First-principles data

When a (001) superlattice of anatase TiO2 and SnO2 (3 and 1 cation planes in turn, stress-free) is calculated with r2SCAN+rVV10 (remark: not checked against measurements), the energy relative to 0.75 anatase TiO2 + 0.25 rutile SnO2 is 141.3 meV per formula unit.